Crystal; Case; Theory; Remark; Thermodynamic charge-state transition energy (0/-2) measured from the valence band top of amorphous ZrO2 [eV]
interstitial O near the interface of amorphous ZrO2 on amorphous Al2O3; 4.9 Å into the amorphous Al2O3 from interface 1, bonded to 2 Al + 1 O at charge +2, bonded to 4 Al at charge -2; HISS; "one site in one model; includes a wider rearrangement of the stack; the same calculation in HSE06 missed its lab check"; 2.49